Computed values

According to r2SCAN meta-GGA, the La–Al complex (La_Hf–Al_Hf) in orthorhombic HfO2 in #29 (in its lowest form at each charge) (remark: not checked against measurements) has a trace of the relaxation volume tensor for q = -2, E_F at the VBM of 10.1 Å3, a charge-state -2 relaxation volume, Fermi level pinned to the conduction band edge of 6.6 Å3, a change in formation energy per unit tensile biaxial strain in the (001) plane for charge state -2 with the Fermi level at the valence band maximum of -167 meV/% and a slope of defect formation energy vs. tensile strain, uniaxial stress along [100], charge -2, Fermi level at the valence band edge of -8 meV/%. According to RPBE, Bi adatom at a close-packed Ni(100) step has a closest Ni contact distance at the base of the step of 2.69 Å, a QTAIM charge at the foot of the step of 0.26 e and an absolute value of the Hirshfeld magnetic moment at the step's foot of 0.03 μB.